Calculated properties

r²SCAN predicts that ordered Sn₀.₅Ge₀.₅ (space group P6₃mc) (remark: doubtful) has a density of states within about 0.2 eV of the Fermi energy of 0.017 states/eV per atom. r²SCAN predicts that YCrGe₃ (space group P6₃/mmc) (spin-polarized, FM) has a density of states within about 0.2 eV of the Fermi energy of 0.346 states/eV per atom, a spin polarisation near the Fermi level of 2.00 % and a maximum atom-resolved spin moment of 2.145 μ_B. LDA gives Sn₃Se₄Te₂ (space group P3̄m1) a density of states within about 0.2 eV of the Fermi energy of 0.295 states/eV per atom. r²SCAN predicts that WMoN (space group R3m) (at 4.5 GPa) has a density of states within about 0.2 eV of the Fermi energy of 0.520 states/eV per atom and an average Fermi velocity of 4.047 10⁵ m/s. PBEsol gives FeB-type TiSi (space group Pnma) (+1% uniaxial strain parallel to [010]) a density of states within about 0.2 eV of the Fermi energy of 0.290 states/eV per atom, a ΔE vs. the undeformed cell of 0.944 meV/atom and a σ_uniaxial (tensile > 0) of 2.197 GPa. revTPSS predicts that Sb₂RuAlO₆ (space group C2/m) (under an applied pressure of 12 GPa) has a density of states within about 0.2 eV of the Fermi energy of 0.285 states/eV per atom and a spin polarisation near the Fermi level of -27.38 %. PBEsol predicts that PtPdNi₂Si₄ (space group Pm) has a density of states within about 0.2 eV of the Fermi energy of 0.334 states/eV per atom. LDA predicts that MgSnGe₂Sb₄ (space group Cm) (+1.5% uniaxial strain parallel to [010]) has a density of states within about 0.2 eV of the Fermi energy of 0.402 states/eV per atom and a σ_uniaxial (tensile > 0) of 1.545 GPa. PBE gives LiCaAgAl (space group F4̄3m) (under an applied pressure of 2.5 GPa) a density of states within about 0.2 eV of the Fermi energy of 0.555 states/eV per atom and an average Fermi velocity of 4.691 10⁵ m/s. PBE gives CuInO₂ (space group R3m) (fixed CuGaO₂ cell) a density of states within about 0.2 eV of the Fermi energy of 0.388 states/eV per atom and an average Fermi velocity of 1.983 10⁵ m/s. LDA predicts that Zr₂TiMoN₄ (space group I4̄m2) ((001) biaxial strain, ε = +1%) has a density of states within about 0.2 eV of the Fermi energy of 0.572 states/eV per atom. RPBE predicts that YSn₃ (space group Fm3̄m) has a density of states within about 0.2 eV of the Fermi energy of 0.704 states/eV per atom and an average Fermi velocity of 6.155 10⁵ m/s.